Calculated properties

Crystal & Symmetry & Case & Functional & Remark & Result \\
\hline
aqueous reaction SiH(OH)2-NHSiH3 + H3PO4 + H3O⁺ (Si–N cleavage, silicon nitride cluster model) & - & reactants plus 3 explicit H2O, preformed etchant complex conc. 1 M, associative mechanism & ωB97M-V/SMD//B3LYP-D4 & this method missed its lab check; ωB97M-V's Si-N barriers are far below those from measured etch rates & gas-phase electronic energy component of the Gibbs free energy of activation at 25 °C -44.8 kJ mol⁻¹; implicit-solvent correction to the activation free energy at 25 °C 0.1 kJ mol⁻¹; ΔZPVE term in ΔG‡ (25 °C) 11.6 kJ mol⁻¹; thermal enthalpy contribution to the Gibbs free energy of activation at 25 °C -0.7 kJ mol⁻¹; contribution of the entropy of activation to ΔG‡ at 25 °C (−TΔS‡) 54.4 kJ mol⁻¹ \\
H2O* → OH* + H* on Ru(10-15) precovered with 0.6 cymene nm⁻² & - & 1.69 nm² cell, cymene: p-cymene & optB88-vdW//rev-vdW-DF2 & the same calculation in rev-vdW-DF2 missed its lab check on clean surfaces' barriers; the search may have missed a lower arrangement of the layer; any barrier to entering the layer is left out & transition-state level on the energy profile, with the gas-phase reactant as zero -0.18 eV \\
a-In-Ga-O (cation ratio In:Ga = 1:2) & - & O atom (bonded to 1 In and 2 Ga at 1.85 to 2.09 Å), pristine structure from quench run 7 & LAK on r2SCAN geometries & such values missed their lab check; a learned potential made the glass & ¹⁷O quadrupole coupling C_Q (eQV_zz/h) 5.63 MHz \\
CuAu-type InGaAs2 & - & complex formed by a C substitutional on As and interstitial H, In and Ga in alternate (001) planes (the real alloy is mostly random), charge 0, Cs symmetry, local vibrational mode: the 4th highest of 6 & r²SCAN & the structure may be metastable in r2SCAN & fractional contribution of the defect's carbon atom to the kinetic energy of the mode 0.80; fractional contribution of the defect's hydrogen atom to the kinetic energy of the mode 0.12; kinetic energy fraction of the mode localized on a Ga neighbor at 2.01 Å from the defect C 0.07; polar angle θ of the displacement relative to c (defect C) 41 degrees \\
alpha-quartz GeO2 & P3121 & F on O's site next to Y on Ge's site, charge -2, atom: F with 1 Ge at 1.97 Å, 1 Y at 2.23 Å and 3 O at 2.44 to 2.51 Å, part of the defect & r2SCAN ΔSCF & such values missed their lab check, which had only other elements & F 1s XPS chemical shift vs. F on the O site (q = +1) -4.71 eV; initial-state contribution to the F 1s core-level shift relative to substitutional F on the O site in charge state +1 -4.70 eV; final-state contribution to the F 1s core-level shift relative to F on the O site in charge state +1 -0.01 eV \\
MgZnSe2 & P-4m2 & Ag substitutional on Zn, ordered compound, μ_i set to the pure elements & HSE & not checked against measurements & ΔH_f (E_F = E_VBM + E_g/2) 1.82 eV; equilibrium charge state for a mid-gap Fermi level -1 e; defect formation energy at the valence band maximum (q = 0) 2.58 eV; defect formation energy at the valence band maximum (q = -1) 3.29 eV \\
NbOI2-type TaOClBr monolayer, Cl above / Br below & - & after relaxation of an initially polar structure & PBEsol with spin-orbit coupling & not checked against measurements; it has no polar well & valence band maximum relative to the vacuum above (at 0.50 of the way from X to S) -5.710 eV; conduction band minimum at Y relative to the top vacuum level -4.898 eV \\
single W adatom at an A step (with a square microfacet) of Rh(111) & - & - & GGA-PBEsol & the adatom is metastable, as it's lower once it enters or rearranges the surface & distance to the nearest Rh atom at the step's foot 2.38 Å; adatom Bader charge at the step's foot 0.84 e; magnitude of the Hirshfeld-partitioned spin moment at the step foot 0.00 μ_B \\
bare RuAl(110) & - & ordered monolayer of the phosphonic acid C11H26NO3P (R-PO(OH)2 → RPO3H* + ½ H2, R = 11-aminoundecyl), 3.99 molecules per nm², 1 per cell & optB88-vdW on rev-vdW-DF2 geometries & not checked against measurements; r2SCAN+rVV10's magnetism here may be an artefact & reaction energy per molecule relative to the uncoated surface and gas-phase molecules (negative = favorable) -3.36 eV \\
fluorinated bixbyite In2O3(111) at a bridging F coverage of 3.4 nm⁻² & - & surface O atom (bonded to H and 3 In; 0.8 Å below the adsorbate-free surface's top heavy atom) beside reacted HCOOH (split into CHO2 (on In) and H (on O)), surface coverage 0.56 nm⁻² & r2SCAN ΔSCF on r2SCAN+rVV10 geometries & its lab check passed, but had no case like this; other products may be lower & O 1s BE (vs. E_vac of the adsorbate-free surface, one-point calibration to experiment) 537.99 eV; ΔE_B(O 1s) relative to the substrate line 2.60 eV; initial-state contribution to the O 1s core-level shift relative to the substrate peak 1.56 eV; O 1s XPS shift due to final-state effects, measured from the substrate's own peak 1.04 eV \\
O_i near the a-ZrO2/a-Al2O3 interface & - & depth of 5.1 Å in amorphous Al2O3 from interface 2, 2 O neighbor(s) in charge state +2, 3 Al neighbor(s) in charge state -2 & TASK & one site in one model; shallow levels aren't counted; the defect moves or rebonds away from this site; its depth differs with its charge & stable defect charge at E_F − E_V = 0, with E_V that of a-ZrO2 2 e; equilibrium defect charge in the n-type limit, E_F = E_C of amorphous ZrO2 -2 e \\
cuprite (copper(I) oxide) & - & Cl substitutional on O, spin magnetic moments of 1 and 0 μB in charge states 0 and -1, respectively, metastable in charge state 0 & HSE & it has rearranged away from the named sites; one charge is never the lowest (negative U); one vibration describes it poorly; such barriers missed their lab check, and real ones can be far lower & non-radiative electron-capture barrier by Marcus theory, starting from charge state 0 1.19 eV; nonradiative hole capture barrier in the Marcus approximation, charge state -1 before capture 0.22 eV \\
single Au adatom at an A step (with a square microfacet) of Ag(111) & - & - & transition-state theory on PBEsol with r2SCAN+rVV10's prefactor & the same calculation in r2SCAN+rVV10 missed its lab check on barriers & single-path hop rate of a step-attached adatom along the step foot at 25 °C 560000 s⁻¹; single-path hop rate of a step-attached adatom along the step foot at 100 °C 1.2e+07 s⁻¹; single-path hop rate of a step-attached adatom along the step foot at 250 °C 3.8e+08 s⁻¹; single-path hop rate of a step-attached adatom along the step foot at 400 °C 2.6e+09 s⁻¹ \\
boron carbide & Cm & Bi substitutional on C, at the 2a Wyckoff position, CN = 6 (B), d_avg = 1.74 Å, Δμ_i = 0 for all exchanged species, referenced to the pure elements & rev-vdW-DF2 with HSE06 band edges & not converged with the cell's size; not checked against measurements & ΔH_f (E_F = E_VBM + E_g/2) 8.39 eV; equilibrium charge state for a mid-gap Fermi level 1 e \\
Hf(CH3O)4 + Zn(C2H5)2 → Hf(C2H5)(CH3O)3 + Zn(C2H5)(CH3O) (gas-phase ligand exchange) & - & - & PBE0-D3(BJ)//ωB97X-D3(BJ) & not checked against measurements & ΔH_rxn at 298 K 105.0 kJ mol⁻¹ \\
zincblende boron nitride & - & complex formed by a Si substitutional on B and a vacant N site, charge -1, spin 1/2, about C1 symmetry, nucleus: N with 4 B at 1.55 to 1.58 Å, 1.55 Å from the atom with the most spin & PBEsol on HSE06 geometries & the sign means little, as η is near 1 & ¹⁴N NQCC -0.29 MHz \\